## NCO⁻ loss from SiH2(NCO)⁻ to form SiH2 in the gas phase
ωB97M-V//ωB97X-D3(BJ) results
remark: not checked against measurements
ΔE_diss(0 K): 2.33 eV